* ordered Ga$_{0.2}$Al$_{0.8}$P [I$\bar{4}$], ε$_{biax}$ = +1% in the (110) plane, all other strains zero: DFT (PBEsol) total (electronic + ionic) dielectric constant 11
* Y$_{2}$BaO$_{4}$ [Fd$\bar{3}$m]: DFT (r2SCAN) total (electronic + ionic) dielectric constant 15
* AgCuAl2Te4 [I-4]: DFT (PBEsol) (remark: doubtful) total (electronic + ionic) dielectric constant 11
* chalcopyrite MgGeP$_{2}$: r2SCAN+D3(BJ) total (electronic + ionic) dielectric constant 11
* brookite TiO$_{2}$, -1.6% uniaxial deformation along [001]: DFT (r2SCAN) total (electronic + ionic) dielectric constant 60; vs expt.: unstrained TiO2 (brookite, Pbca): static permittivity 80 (natural mineral sample)
* WCa$_{2}$S$_{5}$ [C2]: DFT (PBEsol) (remark: doubtful) total (electronic + ionic) dielectric constant 15
* TiAg$_{2}$BaF$_{8}$ [P2/m], P = 8 GPa: DFT (PBEsol) total (electronic + ionic) dielectric constant 9
* ordered SrTe$_{0.25}$Se$_{0.75}$ [Pmmm]: r2SCAN+D3(BJ) total (electronic + ionic) dielectric constant 11
* BiYK$_{2}$Se$_{3}$S [Pm]: DFT (r2SCAN) total (electronic + ionic) dielectric constant 19
* RbNa2LaI6 [R3]: DFT (PBEsol) total (electronic + ionic) dielectric constant 7
* Cd$_{3}$Be$_{2}$STe$_{4}$ [Imm2], P = 6 GPa: DFT (r2SCAN) total (electronic + ionic) dielectric constant 10
* V$_{2}$ScYO$_{8}$ [I$\bar{4}$]: r2SCAN+D3(BJ) total (electronic + ionic) dielectric constant 20
* BiMgRbCl$_{6}$ [P312]: DFT (r2SCAN) total (electronic + ionic) dielectric constant 7
* Mg$_{2}$PbSeTe$_{2}$ [Cm]: DFT (PBEsol) total (electronic + ionic) dielectric constant 10
* ZrO2 [Pca21]: DFT (PBEsol) total (electronic + ionic) dielectric constant 26; vs expt.: ZrO2 (phase not stated): static permittivity 25 (approximate value)
* SrSiO$_{3}$ [Pm$\bar{3}$m]: r2SCAN+D4 total (electronic + ionic) dielectric constant 20; vs expt.: SrSiO3 (C2/c): static permittivity 7 (approximate value)
* BiTaO4 [I41/a]: r2SCAN+D3(BJ)-ATM total (electronic + ionic) dielectric constant 36; vs expt.: BiTaO4 (phase not stated): static permittivity 43.5 (ceramic, at microwave frequency)
* ordered Mg$_{0.5}$Cd$_{0.5}$O [Pmmn]: DFT (PBEsol) total (electronic + ionic) dielectric constant 20
* monoclinic TaBiBa$_{2}$O$_{6}$, -1% uniaxial deformation along [001]: DFT (r2SCAN) total (electronic + ionic) dielectric constant 101
* ScLu$_{2}$Li$_{3}$S$_{6}$ [P$\bar{3}$1m]: DFT (PBEsol) total (electronic + ionic) dielectric constant 20
* SnCdLi$_{2}$S$_{4}$ [I$\bar{4}$2m], biaxially strained by -1.5% in the (001) plane: DFT (r2SCAN) total (electronic + ionic) dielectric constant 8
* ZnLiCsS$_{2}$ [I$\bar{4}$m2]: DFT (r2SCAN) total (electronic + ionic) dielectric constant 9
* Mg$_{2}$LiNaB$_{2}$N$_{4}$ [C222]: BLYP total (electronic + ionic) dielectric constant 6
* ZrTlLiF$_{6}$ [P312]: DFT (r2SCAN) total (electronic + ionic) dielectric constant 9